Computed values

Formula, Symmetry, Case, Theory, Atomic volume [Å^3/atom]
La3IrNi2Pb3, P-62m, -2.25% biaxial strain in the (0001) plane, PET-MAD-S 1.6 (machine-learned potential), 23.3